rev-vdW-DF2 predicts that CH(ads) on Al-terminated CuAl2(001), θ phase has a shortest adsorbate-to-substrate C–Al bond distance of 1.98 Å and a r(C–H) within the adsorbate of 1.10 Å.
rev-vdW-DF2 predicts that CH3C(C)O/RuAl(100) (Al-terminated) has a shortest adsorbate-to-substrate C–Al bond distance of 1.94 Å, a shortest adsorbate-to-substrate C–Ru bond distance of 2.29 Å, a shortest adsorbate-to-substrate O–Al bond distance of 1.83 Å, a longest C-C bond length in the adsorbate of 1.50 Å, a maximum C-H bond length within the adsorbate of 1.10 Å and a r(C–O) within the adsorbate of 1.33 Å.